Calculated properties

When a C atom (in C2H6In; bonded to 3 H and In; one of 2 alike) of reacted InMe3 (split into C2H6In (on O) and C2H6 (with CH3 from the slab, with no bond to the surface)) on α-cristobalite SiO2(101) with 4.9 OCH3 per nm² (coverage 0.61 per nm²) is calculated with HSE06 ΔSCF on r2SCAN+rVV10 geometries (remark: not checked against measurements; other products may be lower), the C 1s core-level shift relative to C bonded to 3 H and In in gas-phase InMe3 is -1.11 eV.